F-covered AlN(0001) (3 F per 4 topmost Al), surface Al atom (bonded to 3 N, and to Cl of the adsorbate; 1.7 Å below the adsorbate-free surface's top heavy atom; one of 3 alike) beside intact adsorbed SiCl4, coverage 1.00 per nm² by HSE06 ΔSCF on r2SCAN+rVV10 geometries (remark: its lab check passed, but had no case like this; the slab has an unscreened polarization field; the slab's own field lowers the top's lines by roughly 0.55 eV against the substrate's; its calibration, in a metal, may not carry over; at best metastable, as a reacted form is lower; a bond of the surface opens) -> E$_B$(Al 2p3/2) (adsorbate-free surface E$_{vac}$ = 0, calibrated to one experimental line) 80.58 eV
Al(111) (clean surface), surface Al atom (bonded to 8 Al, and to Si of the adsorbate; 0.1 Å above the adsorbate-free surface's top heavy atom; one of 2 alike) beside the adsorbed product of the step SiH2Cl* → SiH2* + Cl* (earlier: SiH2Cl2 dissociates at its bond to Cl), coverage 0.91 per nm² by PBEsol ΔSCF on r2SCAN+rVV10 geometries (remark: its lab check passed, but had no case like this; the product may have lower forms) -> Al 2p3/2 BE (vs. E$_F$, one-point calibration to experiment) 72.59 eV, Al 2p3/2 binding energy shift relative to the substrate peak -0.06 eV
Al$_2$O$_3$(0001) (α phase, clean surface), surface Al atom (bonded to 3 O, and to Br of the adsorbate; 0.4 Å above the adsorbate-free surface's top heavy atom; one of 3 alike) beside intact adsorbed TiBr4, coverage 0.73 per nm² by r2SCAN ΔSCF on r2SCAN+rVV10 geometries (remark: its lab check passed, but had no case like this; partly dissociated, with a bond stretched by over 18%; its calibration, in a metal, may not carry over) -> E$_B$(Al 2p3/2) (adsorbate-free surface E$_{vac}$ = 0, calibrated to one experimental line) 78.94 eV
Si0.5Ge0.5(100), with OH on each dimer's Si and H on its Ge, on alternate sides of the row, Al atom (in C2H6Al; bonded to 2 C, and to O of the surface) of the adsorbed product of the step O-H* + AlMe3 → O-AlMe2* + CH4, coverage 0.82 per nm² by HSE06 ΔSCF on r2SCAN+rVV10 geometries (remark: its lab check passed, but had no case like this; one random arrangement of the alloy; its calibration, in a metal, may not carry over; the product may have lower forms) -> E$_B$(Al 2p3/2) (adsorbate-free surface E$_{vac}$ = 0, calibrated to one experimental line) 78.61 eV